monoclinic Nb2W2S5Te3 (Cm, monoclinic) / LDA (remark: doubtful: it includes the strain energy of another functional's geometry) / energy of mixing ΔE_mix (reference states: W4S5Te3 and Nb4S5Te3, both in space group Cm) 3.494 meV/atom